Simulation summary

cubic Mn5GaS8 in F-43m, no. 216 by r2SCAN meta-GGA -> log moment slope with log volume 0.47, hydrostatic bulk modulus 75.6 GPa
tetragonal NbMnRh2 in P4/mmm, no. 123 by r2SCAN meta-GGA -> log moment slope with log volume 0.73, hydrostatic bulk modulus 207 GPa
rhombohedral Y3Co7Al2 in R-3m, no. 166 by r2SCAN meta-GGA -> log moment slope with log volume 1.30, hydrostatic bulk modulus 116 GPa
hexagonal Ag3Ni2O4 in P6_3/mmc, no. 194 by r2SCAN+U -> log moment slope with log volume 0.90, hydrostatic bulk modulus 149 GPa
MgMnPd2 in P4/mmm by r2SCAN meta-GGA -> log moment slope with log volume 0.17, hydrostatic bulk modulus 121 GPa
tetragonal TiNi9Ga2 in P4/mmm, no. 123 by r2SCAN meta-GGA -> log moment slope with log volume 1.39, hydrostatic bulk modulus 207 GPa
rhombohedral Fe6ZnInN2 in R-3m, no. 166 by r2SCAN meta-GGA -> log moment slope with log volume 0.97, hydrostatic bulk modulus 158 GPa
tetragonal Zr5Mn4Fe in P4/mmm, no. 123 by r2SCAN meta-GGA -> log moment slope with log volume 1.01, hydrostatic bulk modulus 80.8 GPa
cubic Sr4ScTi3O12 in Im-3m, no. 229 by r2SCAN meta-GGA -> log moment slope with log volume 0.89, hydrostatic bulk modulus 172 GPa
FeNi6Cu in P-6m2 by r2SCAN meta-GGA -> log moment slope with log volume 0.54, hydrostatic bulk modulus 207 GPa
rhombohedral Mg2HfCo9 in R-3m, no. 166 by r2SCAN meta-GGA -> log moment slope with log volume 0.76, hydrostatic bulk modulus 151 GPa
tetragonal GdCo4B4 in P4_2/nmc, no. 137 by r2SCAN meta-GGA -> log moment slope with log volume 0.35, hydrostatic bulk modulus 235 GPa